Calculated properties

Hf₆PbO₁₃ (space group No. 2) was studied in r2SCAN meta-GGA, where its formation energy equals -3.5 eV/atom.

Within r2SCAN+rVV10, CsRh4Pd6Zn4As4 (space group Cmmm) is found to have a formation energy of -0.5 eV/atom.

Within r2SCAN meta-GGA, K2Ag3Au7 (space group Imm2) is found to have a formation energy of -0.2 eV/atom.

Ni₃La₂ (space group No. 63) was studied in r2SCAN meta-GGA, where its formation energy equals -0.3 eV/atom.

AcLaN₂ (space group No. 166) was studied in r2SCAN+rVV10, where its formation energy equals -1.5 eV/atom.

Within r2SCAN meta-GGA, VRu2Ir (space group Cmcm) is found to have a formation energy of -0.3 eV/atom.

Mo₈OsMg₂₃O₄₈ (space group No. 1) was studied in HSE06 hybrid DFT, where its formation energy equals -2.4 eV/atom.

Within HSE06 hybrid DFT, In₂B₃N₃Se₃ (space group No. 3) is found to have a formation energy of -1.0 eV/atom.

TiSi₂O₆ (space group No. 72) was studied in HSE06 hybrid DFT, where its formation energy equals -3.0 eV/atom.

Sr₃SO₄F₄ (space group No. 51) was studied in HSE06 hybrid DFT, where its formation energy equals -3.2 eV/atom.

Within r2SCAN meta-GGA, HfCrMnO₇ (space group No. 147) is found to have a formation energy of -2.4 eV/atom.

Mg₆Ca₁₂Sb₄As₂S₉ (space group No. 12) was studied in r2SCAN+rVV10, where its formation energy equals -1.7 eV/atom.